Calculated properties

Calculations on the second intermediate in the aqueous cleavage of the Si-As bond of SiF3-AsH2 (a cluster model of arsenic-doped silicon) by OH⁻ (3 further explicit waters, etchant at 1 mol/L, associative path; at this point: with the bond broken and a new group on the center) with B3LYP-D4/C-PCM yield a Si-As distance (bond to the leaving group) of 4.119 Å, a Si-O distance (new bond) of 1.578 Å and an angle between the new bond and the bond to the leaving group of 84 degrees.